Within r2SCAN, a $\mathrm{Al_{Pb}}$ center in A15 Nb$_{3}$Pb (1 in 8) is found to have a length of lattice vector a of 5.332 angstrom, a mean dopant–neighbour distance over the 12 closest atoms of 2.880 angstrom and a ΔV/V (per-atom volumes) of -1.023 %.

A $\mathrm{Ta_{W}}$ center (site 1 of 3) in ordered W$_{0.75}$Mo$_{0.25}$O$_{3}$ (P4) (1 in 6) was studied in PBEsol, where its length of lattice vector a equals 5.343 angstrom, its c equals 7.878 angstrom, its mean dopant–neighbour distance over the 5 closest atoms equals 1.935 angstrom and its ΔV/V (per-atom volumes) equals 4.354 %.